DFT results

According to DFT-r2SCAN, Li9BiSb2 [Immm] (-1.5% biaxial strain in the (001) plane) (remark: doubtful) has a mean electron effective mass of 0.35 m_e.
According to SCAN, YCuSe2 (yttrium copper selenide) [C2/m] (remark: doubtful) has a mean electron effective mass of 0.90 m_e.